Calculated properties

We ran r²SCAN on the 30° Shockley partial dislocation in C (space group Fd3̄m, no. 227) (Burgers vector 1/6⟨112⟩, line along ⟨110⟩, glide plane (111), core structure: shuffle set, without the glide set's core column, dipole array with cores 12 Å apart) (remark: this method missed its lab check) and found that its core energy above that of the lowest structure in r2SCAN is 1.194 eV/Å.
We ran B2GP-PLYP-D3(BJ)//ωB97X-D3(BJ) on the gas-phase dissociative electron attachment e⁻ + CH → C⁻ + H (remark: not checked against measurements) and found that its thermochemical threshold energy at 0 K is 2.18 eV.
We ran HSE06 (relaxed in HSE06) on N on O's site in amorphous In-Ga-Zn oxide (In:Ga:Zn = 1:3:2) (at an O site originally bonded to Ga at 1.89 Å, Zn at 1.99 Å, Zn at 1.99 Å, Zn at 2.00 Å, Fermi level at the conduction band minimum, against ½N2 and ½O2) (remark: a learned potential made the glass; not checked against measurements, and a related check on crystals missed; one site in one model) and found that its formation energy (charge +1) is 5.74 eV, its formation energy (charge 0) is 5.07 eV and its formation energy (charge -1) is 3.83 eV.
We ran a collision-limit estimate on ωB97M(2)//PBE0-D3(BJ) on the gas-phase reaction GaCl3(PMe3) → GaCl3 + PMe3 (remark: not checked against measurements) and found that its log10 of an upper bound on the high-pressure rate constant in s⁻¹ (200 °C) is 1.9, its log10 of an upper bound on the high-pressure rate constant in s⁻¹ (300 °C) is 4.8 and its log10 of an upper bound on the high-pressure rate constant in s⁻¹ (400 °C) is 6.8.
We ran r2SCAN+rVV10 on Co_Pd point defect in a free-standing Cairo-pentagonal PdSe₂ monolayer (remark: not checked against measurements) and found that its formation energy when neutral (from hcp Co and fcc Pd) is 0.59 eV.
We ran r2SCAN ΔSCF on r2SCAN+rVV10 geometries on a Cl atom (bonded to 3 Mo of the surface; one of 3 alike) of reacted Si(nPr)Cl3 (split into C3H7Si (on Mo) and 3 × Cl (on Mo)) on bare Mo(110) (coverage 0.89 per nm²) (remark: not checked against measurements; other products may be lower) and found that its core-level Cl 2p3/2 binding-energy shift (relative to Cl bonded to Si in gaseous Si(nPr)Cl3, after adding the adsorbate-free surface's work function) is -2.26 eV, its initial-state part of the Cl 2p3/2 shift (relative to Cl bonded to Si in gaseous Si(nPr)Cl3, after adding the adsorbate-free surface's work function) is 0.89 eV and its final-state (screening) part of the Cl 2p3/2 shift (relative to Cl bonded to Si in gaseous Si(nPr)Cl3, after adding the adsorbate-free surface's work function) is -3.15 eV.
When an O atom (neighbours In at 2.15 Å (which has 5 O), In at 2.16 Å (6 O), In at 2.31 Å (6 O), In at 2.37 Å (5 O); 2.53 Å from the defect) at interstitial H (charge -1; as H on metal; nearest metals In at 1.9 Å, In at 2.0 Å, In at 2.9 Å, In at 3.0 Å and In at 3.2 Å) in glassy In₂O₃ is calculated with LAK ΔSCF on r2SCAN geometries (remark: not checked against measurements; a learned potential made the glass; usually not the lowest form at this charge; without the cell's charged background, about 0.2 eV higher per unit of positive charge), the core-level O 1s binding-energy shift (relative to its element's mean in the defect-free film) is -0.61 eV.
We ran r²SCAN on an extra H atom in amorphous MoN (in one cell, at the most stable site, with nearby atoms N 1.03, Mo 2.48, N 2.61 Å away) (remark: a learned potential made the glass) and found that its vibrational frequency of H in the fixed host (lowest of three modes) is 752 cm⁻¹, its vibrational frequency of H in the fixed host (middle of three modes) is 857 cm⁻¹ and its vibrational frequency of H in the fixed host (highest of three modes) is 3211 cm⁻¹.
We ran a mean-field microkinetic model on r2SCAN+rVV10//rev-vdW-DF2 (worse than guessing on published processes) on Ir deposition on an Ir(111) substrate by thermal ALD with sequential exposures to IrCl₃ and then (CH₃)₂NNH₂ (doses: 10 Pa for 2 s then 100 Pa for 10 s, with 5 s purges) (remark: this model missed its lab check; self-limited growth, with solid C favoured) and found that its net Ir growth per cycle (200 °C) is 2.6 atoms/nm².
We ran transition-state theory on r2SCAN+rVV10 (no better than guessing on published processes) on the initial uptake of (2,4-dimethylpentadienyl)(ethylcyclopentadienyl)ruthenium after the inhibitor acetylacetone (enol) (100 Pa; a layer with a one-molecule gap in each cell wherever it stays) on bare Ru(0001) versus methylated amorphous SiO2 (a model of SiOCH), with 2.8 Si-CH3 and 1.4 OH per nm² (precursor at 10 Pa) (remark: this method missed its lab check on sticking probabilities; first steps on ideal surfaces, not a film's selectivity; one patch of a glass that a learned potential made; the slab may have a lower form; this approach missed its lab check on selectivity; uptake on Ru(0001) may be too high; uptake on SiOCH may be too low) and found that its log10 of the uptake rate on Ru(0001) over that on SiOCH (250 °C) is 11.0 and its log10 of the uptake rate on Ru(0001) over that on SiOCH (350 °C) is 9.2.
We ran rev-vdW-DF2//r2SCAN+rVV10 on initially bare Cu(100), after adsorbing 11.8 H per nm² (1.01 nm² cell) (remark: r2SCAN+rVV10 missed its lab check on level shifts) and found that its work function is 4.91 eV and its change in work function from the unmodified surface is 0.15 eV.
We ran HSE06 ΔSCF on r2SCAN+rVV10 geometries on an N atom (bonded to H, N and C; donating an H bond to O) of intact adsorbed benzotriazole on amorphous HfO2 with 6.7 OH per nm² (coverage 0.84 per nm²) (remark: its lab check passed, but had no case like this; one small patch, and a learned potential made the glass) and found that its core-level N 1s binding energy (from the vacuum level of the adsorbate-free surface, calibrated to one measured line) is 405.83 eV.
We ran r2SCAN with a full core hole on an O atom (neighbours Zn at 1.93 Å (which has 4 O), Zn at 1.95 Å (4 O), In at 2.14 Å (6 O), Ga at 2.16 Å (5 O); 3.12 Å from the defect) at an O vacancy (charge 0; the missing O was bonded to 1 Ga and 2 Zn; nearest metals Ga at 1.6 Å, Zn at 1.6 Å, Zn at 2.8 Å, Zn at 3.0 Å and Zn at 3.3 Å) in amorphous oxide with a metal composition of In:Ga:Zn = 2:1:1 (remark: such values missed their lab check; a learned potential made the glass) and found that its shift of the onset of the O K-edge absorption (relative to the same atom without the defect) is 0.25 eV and its shift of the centroid of the O K-edge absorption (relative to the same atom without the defect) is 0.23 eV.
When (CH3)2AlCl adsorbed on the Si(111) surface with each topmost Si bonded to a single Cl (coverage 0.87 per nm², intact) is calculated with ωB97M-V//r2SCAN+rVV10 (remark: not checked against measurements; counts from the monomer, though the vapour can be largely dimers), the adsorption energy (negative if bound) is -0.43 eV.
When interstitial Al in alpha-Ga2O3 (space group R-3c) (with the pure elements as reservoirs) is calculated with HSE (remark: a lower state may be missing; not checked against measurements), the formation energy with Fermi level in mid gap is -3.39 eV, the most stable charge with Fermi level in mid gap is 3 e and the formation energy with Fermi level at valence band top (charge +3) is -10.35 eV.
We ran ωB97M-V/C-PCM//B3LYP-D4 on the reaction SiF₃-OSiH₃ + HO₂⁻ (aq, Si-O cleavage, anion O-O bond kept, SiO₂ cluster model) (3 further explicit waters, etchant at 1 mol/L, an alternative to the lowest path found, associative path) (remark: this method missed its lab check; rough, as a constrained structure stands in for a saddle) and found that its Gibbs energy barrier at 25 °C (largest rise from the reactants or any minimum reached first) is 74.3 kJ/mol.
We ran r2SCAN+rVV10 on a surface Ni atom (bonded to 6 Al and 3 Ni, and to O of the adsorbate; 0.2 Å below the adsorbate-free surface's top heavy atom; one of 2 alike) beside intact adsorbed O3 on clean NiAl(110) (coverage 1.08 per nm²) (remark: at best metastable, as a reacted form is lower) and found that its shortest bond length Ni-Al is 2.31 Å, its longest bond length Ni-Al is 2.65 Å, its shortest bond length Ni-Ni is 2.72 Å, its longest bond length Ni-Ni is 2.76 Å and its bond length Ni-O (to the adsorbate) is 1.97 Å.
When the HF pathway for Si–O cleavage of the SiO_xN_y model cluster Si(NH₂)₂(OH)-OSiH₃ in water (3 further explicit waters, etchant at 1 mol/L, associative path) is calculated with LC-ωPBE-D3(BJ)/SMD//B3LYP-D4 (remark: this method missed its lab check; probably overstates the barrier, as another protonated group would leave first), the Gibbs energy barrier at 25 °C (largest rise from the reactants or any minimum reached first) is 75.2 kJ/mol and the log10 of the Eyring rate per bond in s⁻¹ (25 °C, 1 mol/L of etchant) is -0.4.
We ran r²SCAN on an O atom (bonded to 2 In and 2 Zn; 3.29 Å from the defect) at interstitial H (charge -1; as a hydroxyl; nearest metals Zn at 2.4 Å, Zn at 2.4 Å, Zn at 2.6 Å, In at 2.6 Å and In at 2.7 Å) in amorphous oxide with a metal composition of In:Ga:Zn = 3:1:2 (remark: not checked against measurements; a learned potential made the glass; it may ionize in a larger cell; metals trap two of the electrons, and in HSE06 such forms are almost never as stable as charge +1; without the cell's charged background, about 0.2 eV higher per unit of positive charge; with the core hole its sign may differ) and found that its initial-state O 1s binding-energy shift (relative to its element's mean in the defect-free film) is 0.46 eV and its initial-state O 1s binding-energy shift (relative to the same atom without the defect) is -0.06 eV.
When Cl* on Si-terminated IrSi(011) (lattice axes b < a < c) is calculated with rev-vdW-DF2, the shortest bond from adsorbate Cl to surface Si is 2.09 Å.
We ran r2SCAN+rVV10 on H₂S adsorption on the bare alpha-quartz SiO₂(0001) slab capped by siloxane bridges (coverage 0.70 per nm², intact) and found that its net Bader charge on the adsorbate is 0.00 e and its vacuum level shift on adsorption is 0.07 eV.
When an ordered monolayer of the phosphonic acid C10H6F17O3P (R-PO(OH)2 → RPO3H* + ½ H2, R = 1H,1H,2H,2H-perfluorodecyl) on bare Au(111) (2.29 molecules per nm², 1 per cell) is calculated with rev-vdW-DF2 (remark: not checked against measurements; without the herringbone reconstruction), the reaction energy per molecule (from the uncoated surface and the gas, negative if favourable) is -1.00 eV, the reaction energy per area (from the uncoated surface and the gas, negative if favourable) is -2.3 eV/nm² and the work function of the uncoated surface is 5.48 eV.
We ran r2SCAN+rVV10 on the reaction BuSH → SBu* + H* (by S-H scission, opening one of the surface's Si-Ge bonds; BuSH = butanethiol) on Si0.5Ge0.5(100), with OH on each dimer's Si and H on its Ge, on alternate sides of the row (1.22 nm² cell) (remark: one random arrangement of the alloy) and found that its length of the new H-Ge bond in the product is 1.52 Å and its length of the new S-Si bond in the product is 2.12 Å.
When tetragonal (P42/nmc) HfO2 with Ba on 6.25% of the cation sites and compensating vacancies on 3.12% of the O sites (clamped to the polar phase's (001) plane at 0% biaxial strain, in its own lowest orientation, one quasi-random Hf30Ba2O62 cell) is calculated with r2SCAN+rVV10 (remark: this method missed its lab check; the tetragonal cell is distorted, and is tetragonal only on average), the mean static permittivity (at fixed strain) is 25.6, the static permittivity normal to the film (at fixed strain, with its fourfold axis in the film's plane) is 28.9, the lowest principal static permittivity (at fixed strain) is 21.6, the middle principal static permittivity (at fixed strain) is 26.2 and the highest principal static permittivity (at fixed strain) is 29.0.
We ran PBEsol (partly with r2SCAN force constants) + T-matrix and Boltzmann transport on Fe on B's site in BN (space group F-43m) (neutral, 5 unpaired electrons, 1e20 defects/cm³) (remark: the same calculation in r2SCAN missed its lab check; leaves out scattering by the defect's spin or reorientation) and found that its mean phonon-defect scattering rate (3 THz) is 0.65 ns⁻¹, its mean phonon-defect scattering rate (4 THz) is 3.0 ns⁻¹, its mean phonon-defect scattering rate (6 THz) is 100 ns⁻¹, its mean phonon-defect scattering rate (8 THz) is 310 ns⁻¹, its mean phonon-defect scattering rate (12 THz) is 81 ns⁻¹ and its mean phonon-defect scattering rate (16 THz) is 110 ns⁻¹.
When the first transition state in the aqueous cleavage of the Si-O bond of Si(OH)2F-OSiH3 (a cluster model of SiO2) by F⁻ with NH4⁺ (3 further explicit waters, etchant at 1 mol/L, its parts already together, associative path; at this point: Si-F forms) is calculated with B3LYP-D4/C-PCM, the Si-O distance (bond to the leaving group) is 1.629 Å, the magnitude of the imaginary frequency is 171 cm-1, the Si-F distance (forming bond) is 2.302 Å and the angle between the forming bond and the bond to the leaving group is 82 degrees.
When a full inhibitor layer of 1-octanethiol (bound by OctSH → C8H17S* + ½ H2) on clean ruthenium (0001) surface (1.57 nm² cell, 5.7 molecules per nm²) is calculated with r2SCAN+rVV10, the work function is 2.70 eV.
When the reaction Hf(N(CH3)2)(NH2)* → Hf(N(CH3)2)* + NH2* on Hf/N-terminated HfN(100) is calculated with RPBE//rev-vdW-DF2 (remark: the program warned about an electronic state), the activation barrier from the adsorbed reactant is 1.40 eV.
We ran r2SCAN+rVV10 on the clean W-terminated WC(0001) surface with an adsorbed Co_5 cluster (lowest form found, unreacted with the surface) (remark: this method missed its lab check; the reference is hcp Co, though this method puts fcc lower) and found that its energy per atom relative to the bulk metal is 0.29 eV.
We ran HSE06//r2SCAN+rVV10 on the reaction HF(g) → HF(surface, split or whole) on fluorinated α-Al₂O₃(0001) with 15.3×10¹⁴ bridging F/cm², after adsorbing 2.9×10¹⁴ HF/cm² (1.37 nm² cell) (remark: not checked against measurements; a rebuilt layer, which a real surface needn't reach) and found that its mean reaction energy (from zero up to this coverage) is -0.46 eV and its mean reaction energy (from 1.5 per nm² up to this coverage) is -0.53 eV.
We ran r²SCAN on an extra Al atom in borosilicate glass with four B to 15 Si (charge 0, mean over cells) (remark: the glass is a bond-switching model) and found that its Bader charge of Al (at the start of migration) is 2.21 e, its net spin moment (at the start of migration) is 1 μB, its distance from Al to its nearest atom (at the start of migration) is 1.70 Å and its strain energy of the glass (at the start of migration) is 9.86 eV.
When gaseous SiCl(OH)2⁻ (singlet, anion of: chlorodihydroxosilicon) is calculated with ωB97X-D3(BJ), the zero-point energy is 0.775 eV, the lowest harmonic wavenumber is 60 cm-1 and the highest harmonic wavenumber is 3863 cm-1.